Calculated properties

[DFT-r2SCAN] orthorhombic Sn2Ca5P6 (Pbam, #55), at 600 kelvin: median mean free path of heat-carrying phonons = 8.3 nm, κ-weighted median phonon speed = 2.6 km/s, median heat-carrier lifetime = 2.7 ps
[r2SCAN+U] triclinic Ga3FeLa4O12 (P-1, #2): rms displacement u_rms of Ga along [100] at T = 298 K = 0.059 Å, root-mean-square displacement of gallium atoms along b at 298 K = 0.059 Å, u_rms,∥c(Ga, 298 K) = 0.059 Å, rms displacement u_rms of O along [100] at T = 298 K = 0.080 Å, root-mean-square displacement of oxygen atoms along b at 298 K = 0.085 Å, u_rms,∥c(O, 298 K) = 0.081 Å
[r2SCAN and HSE06] trigonal TaRuSrO6 (P312, #149): high-frequency dielectric constant = 4.43, lattice contribution to the permittivity ε_latt = 15.0, refr. index = 2.11, optical anisotropy Δn = 0.475, reflectance R (hν < Eg) = 0.127, electronic polarizability volume = 16.2 Å³ per formula unit
[HSE06 + SOC] Cs3PdH5 (P4/mbm), holes: thermoelectric power at room temperature and a carrier density of 1e+18 cm⁻³ = 455 μV/K, thermoelectric power at room temperature and a carrier density of 1e+19 cm⁻³ = 261 μV/K, thermoelectric power at room temperature and a carrier density of 1e+20 cm⁻³ = 98 μV/K, thermoelectric power at room temperature and a carrier density of 1e+21 cm⁻³ = 34 μV/K
[r2SCAN+U] triclinic TiFeF6 (P-1, #2): magnetic moment per atom = 0.0 μB per atom
[DFT-r2SCAN] trigonal Al2La6SiS14 (P3, #143) (remark: signs depend on the cell's orientation): r33^ion = -1.31 pm/V, r11^ion = -0.30 pm/V, r22^ion = -0.15 pm/V, r13^ion = 0.05 pm/V, r41^ion = 0.05 pm/V, r51^ion = 0.11 pm/V
[HSE06 + SOC] SrCaMgSbP (Cmc21): intrinsic electrical conductivity in the a direction divided by the relaxation time at 900 K = 0.0026 ×10¹⁸ per Ω m s, σb/τ (undoped, 900 K) = 0.00032 ×10¹⁸ per Ω m s, relaxation-time-normalized electrical conductivity of the undoped crystal parallel to the c axis at 900 K = 0.00053 ×10¹⁸ per Ω m s
[DFT-r2SCAN] tetragonal InIr2Nb2Sb (I-42d, #122): hole Fröhlich coupling constant = 0.220, polaron binding energy for holes = 6.4 meV, polaron effective mass mp* (holes) = 0.37 mₑ, ⟨ħω_LO⟩ = 29 meV